Simulation summary

Formula & Symmetry & Method & Remark & Energy of formation [eV/atom] \\
\hline
CsScHf2O6 & Amm2 & GGA-PBEsol & doubtful: it includes the strain energy of another functional's geometry & -3.08 \\
GeSiC & P3m1, trigonal & PET-MAD-S 1.6 (machine-learned potential) & - & 1.19 \\
InScN2 & R-3m, rhombohedral & WC & doubtful: it includes the strain energy of another functional's geometry & -1.13 \\
Mg3P & Pm-3m & PET-OMAD-S (machine-learned potential) & - & -0.16 \\